{"formula": "cubic Ir", "sg": "Fm-3m", "case": "pair of substitutional copper (replacing iridium) and interstitial carbon atoms, 108-site supercell, 4.33 Å apart, sharing 1 host neighbour, C beside 6 Ir", "xc": "r2SCAN meta-GGA", "closest C-Ir contact [Å]": 2.03}